Calculations on BaYCuS3 (space group Cmcm) with r²SCAN yield a root mean square displacement (RMSD) of Ba along the crystallographic a axis at 298 K of 0.086 Å, an rms displacement of Ba along the b axis at 298 K of 0.098 Å, a u_rms of Ba along c at 298 K of 0.137 Å, a root mean square displacement (RMSD) of Y along the crystallographic a axis at 298 K of 0.081 Å, an rms displacement of Y along the b axis at 298 K of 0.094 Å and a u_rms of Y along c at 298 K of 0.080 Å.
With HSE06 + SOC, we obtain for mobile holes (h⁺) in BaPdP2O8 (space group #12) a S (300 K, doping 1e+18 cm⁻³) of 703 μV/K, a S (300 K, doping 1e+19 cm⁻³) of 504 μV/K, a S (300 K, doping 1e+20 cm⁻³) of 306 μV/K and a S (300 K, doping 1e+21 cm⁻³) of 108 μV/K.
With r2SCAN+U, we obtain for Zn2FeSbO6 (space group R3) (at 600 K) a wavenumber below which modes carry 50% of the heat in a polycrystal with 100 nm grains of 73 cm-1 and a wavenumber below which modes carry 90% of the heat in a polycrystal with 100 nm grains of 245 cm-1.
With r²SCAN, we obtain for ZrAgSi2O7 (space group #5) (at T = 300 K) a wavenumber below which modes carry 50% of the heat in a polycrystal with 100 nm grains of 90 cm-1 and a wavenumber below which modes carry 90% of the heat in a polycrystal with 100 nm grains of 321 cm-1.